{"formula": "triclinic Cs2Tl2Te2S", "sg": "P-1, No. 2", "xc": "optB88-vdW", "density of electronic states g(E) within roughly 0.4 eV on either side of the Fermi level [states/eV per atom]": 0.327}
{"formula": "NbCoAl5", "sg": "P4/mmm", "case": "neutral Co vacancy, 28-atom cell", "xc": "r²SCAN+rVV10", "density of electronic states g(E) within roughly 0.4 eV on either side of the Fermi level [states/eV per atom]": 0.469}
{"formula": "monoclinic Ta2Mo2Se7Te", "sg": "Pm, No. 6", "case": "neutral point defect Se_{Mo} (next to 6 Se), 24-atom cell", "xc": "LDA", "density of electronic states g(E) within roughly 0.4 eV on either side of the Fermi level [states/eV per atom]": 0.509}
{"formula": "monoclinic Co5Ni2Al7", "sg": "C2/m, No. 12", "case": "neutral point defect Co_{Ni}, 28-atom cell", "xc": "WC", "density of electronic states g(E) within roughly 0.4 eV on either side of the Fermi level [states/eV per atom]": 0.550, "spin polarization around the Fermi energy [%]": 8.40, "total magnetization of the cell [Bohr magnetons]": 2.753, "largest single-site spin moment (m_max) [Bohr magnetons]": 0.328}
{"formula": "L12 Pt3Sn", "case": "point defect Y_{Sn}, 1 in 8", "xc": "r²SCAN+SOC", "density of electronic states g(E) within roughly 0.4 eV on either side of the Fermi level [states/eV per atom]": 0.354}
{"formula": "tetragonal IrPdNi2Si2", "sg": "P4mm, No. 99", "case": "point defect Al_{Si} (next to 1 Ir, 4 Ni and 4 Pd), 1 in 8", "xc": "HSE06", "density of electronic states g(E) within roughly 0.4 eV on either side of the Fermi level [states/eV per atom]": 0.300}
{"formula": "tetragonal Pd2Ni2GeSi", "sg": "P4mm, No. 99", "case": "neutral point defect V_{Pd} (next to 4 Ge, 4 Ni, 4 Pd and 1 Si), 24-atom cell", "xc": "HSE12", "density of electronic states g(E) within roughly 0.4 eV on either side of the Fermi level [states/eV per atom]": 0.155}
{"formula": "hexagonal LaNi4B", "sg": "P6/mmm, No. 191", "case": "point defect C_{B}, 1 in 6", "xc": "PBEsol", "density of electronic states g(E) within roughly 0.4 eV on either side of the Fermi level [states/eV per atom]": 0.580}
{"formula": "TaNb2WS8", "sg": "Pmm2", "case": "Cl substituting for S (next to 1 Nb and 2 Ta), 1 in 16", "xc": "r²SCAN+D3(BJ)", "density of electronic states g(E) within roughly 0.4 eV on either side of the Fermi level [states/eV per atom]": 0.406}
{"formula": "tetragonal protactinium diphosphide", "sg": "P4/nmm, No. 129", "xc": "PBEsol", "density of electronic states g(E) within roughly 0.4 eV on either side of the Fermi level [states/eV per atom]": 0.697}
{"formula": "tetragonal Ta4FeZn", "sg": "P4/mcc, No. 124", "case": "neutral point defect Fe_{Zn}, 24-atom cell", "xc": "HSE06", "density of electronic states g(E) within roughly 0.4 eV on either side of the Fermi level [states/eV per atom]": 0.742}
{"formula": "orthorhombic Y2Pt (001) surface", "sg": "Pnma, No. 62", "case": "17.4 Å film", "xc": "PBEsol", "density of electronic states g(E) within roughly 0.4 eV on either side of the Fermi level [states/eV per atom]": 0.958}